formula	symmetry	method	average unscreened plasma frequency [eV]
CTi2Tl MAX phase	-	r2SCAN, from the Fermi surface	3.56
CrB-type BNb	-	r2SCAN, from the Fermi surface	4.91
CeRu2Si2 (cerium ruthenium silicide)	I4/mmm, no. 139	PBEsol, from the Fermi surface	2.09
rock salt AsSc	-	r2SCAN, from the Fermi surface	2.62
MnNi6Ge (manganese nickel germanide)	P4/mmm, no. 123	r2SCAN, from the Fermi surface	4.61
ordered RhIn0.75Ga0.25	Im-3m, no. 229	r2SCAN+rVV10, from the Fermi surface	4.88
Sr2TaNb4O9	P4/mmm	r2SCAN, from the Fermi surface	3.03
Y2Si3 (yttrium silicide)	Imm2, no. 44	r2SCAN, from the Fermi surface	2.48
Ti-Nb-Pd compound Ti2NbPd	P4/mmm, no. 123	r2SCAN, from the Fermi surface	5.03
Cu-Ga compound Cu2Ga3	P-3m1, no. 164	r2SCAN, from the Fermi surface	7.82
Ba4Nb3O10 (barium niobium oxide)	I4/mmm, no. 139	r2SCAN, from the Fermi surface	3.42
ScHfN2 (scandium hafnium nitride)	R-3m, no. 166	r2SCAN, from the Fermi surface	6.63
CrB-type BTa	-	r2SCAN, from the Fermi surface	5.12
Ca-Y-Zn compound CaYZn4	Imm2, no. 44	r2SCAN, from the Fermi surface	4.33
DyNi2Ga	Pnma	r2SCAN, from the Fermi surface	2.95
Y5AlS4 (yttrium aluminum sulfide)	I4/m, no. 87	r2SCAN, from the Fermi surface	3.74
Ta-Nb-Rh compound Ta6Nb5Rh	Immm, no. 71	r2SCAN, from the Fermi surface	5.97
Mn-Fe-Co compound Mn3FeCo4	P4/mmm, no. 123	r2SCAN, from the Fermi surface	4.02
Fe7Ta6 mu phase	-	r2SCAN+rVV10, from the Fermi surface	2.19
Li-Pt-Sn compound Li2Pt2Sn	P-1, no. 2	r2SCAN+rVV10, from the Fermi surface	4.02
1T-RhTe2	P-3m1	r2SCAN, from the Fermi surface	5.39
MnFeAs (manganese iron arsenide)	P-62m, no. 189	r2SCAN, from the Fermi surface	2.15
Ca-Mg-Au compound CaMg4Au2	P4_2/mnm, no. 136	r2SCAN, from the Fermi surface	5.00
Rh4SnSb12 (rhodium tin antimonide)	Im-3, no. 204	r2SCAN, from the Fermi surface	2.86